Computed values

Task: estimate the PBEsol result for the (001) surface of Pd4Se (P-421c) (8.5 Å film).
Answer: DOS within ~0.2 eV of EF 0.750 states/eV per atom

Task: estimate the PBE result for orthorhombic PtPdSi2(100) surface (Pmn21) (t_film = 5.3 Å).
Answer: DOS within ~0.2 eV of EF 0.456 states/eV per atom

Q: What does PBEsol give for orthorhombic HfTiN(100) surface (Pmn21) (t_film = 6.2 Å)?
A: The DOS within ~0.2 eV of EF is 0.984 states/eV per atom.

Task: estimate the PBEsol result for monoclinic Al2Cu(001) surface (P2/m) (t_film = 19.7 Å).
Answer: DOS within ~0.2 eV of EF 0.340 states/eV per atom

Task: estimate the LDA result for bcc niobium(110) surface (t_film = 11.7 Å).
Answer: DOS within ~0.2 eV of EF 1.433 states/eV per atom

Task: estimate the rev-vdW-DF2 result for monoclinic SnPtS2Se2 (C2/m).
Answer: DOS within ~0.2 eV of EF 0.046 states/eV per atom

Task: estimate the AM05 result for the (0001) surface of TaGe2 (P6222) (6.7 Å film).
Answer: DOS within ~0.2 eV of EF 0.938 states/eV per atom

Q: What does PBE give for trigonal NbRu3Al2(10-10) surface (P-3m1) (t_film = 7.5 Å)?
A: The DOS within ~0.2 eV of EF is 0.606 states/eV per atom.

Q: What does PBEsol+D3(BJ) give for fcc copper(110) surface (t_film = 8.9 Å)?
A: The DOS within ~0.2 eV of EF is 0.288 states/eV per atom.

Task: estimate the PBE result for Fe2P-type Pt2Ge(10-10) surface (P-62m) (t_film = 5.9 Å).
Answer: DOS within ~0.2 eV of EF 0.482 states/eV per atom

Q: What does r2SCAN give for orthorhombic Fe2CoNi(100) surface (Imm2) (t_film = 7.4 Å)?
A: The DOS within ~0.2 eV of EF is 0.866 states/eV per atom, the degree of spin polarisation around EF is -55.23 % and the largest on-site spin moment is 3.111 Bohr magnetons.

Task: estimate the PBEsol result for Ce2O3 (P-3m1) (remark: doubtful).
Answer: DOS within ~0.2 eV of EF 1.701 states/eV per atom

Q: What does LDA (VWN) give for bcc molybdenum(110) surface (t_film = 8.9 Å)?
A: The DOS within ~0.2 eV of EF is 0.968 states/eV per atom.

Q: What does PBE give for orthorhombic La2CdSi(010) surface (Amm2) (t_film = 9.1 Å)?
A: The DOS within ~0.2 eV of EF is 1.186 states/eV per atom.

Q: What does PBE give for hcp nickel(10-10) surface (t_film = 12.9 Å)?
A: The DOS within ~0.2 eV of EF is 2.015 states/eV per atom, the degree of spin polarisation around EF is -83.31 % and the largest on-site spin moment is 0.711 Bohr magnetons.

Task: estimate the optB88-vdW result for an atomically thin sheet of trigonal vanadium diselenide (VSe2) (P-3m1) (1-layer slab).
Answer: DOS within ~0.2 eV of EF 0.605 states/eV per atom, degree of spin polarisation around EF -16.31 % and largest on-site spin moment 0.502 Bohr magnetons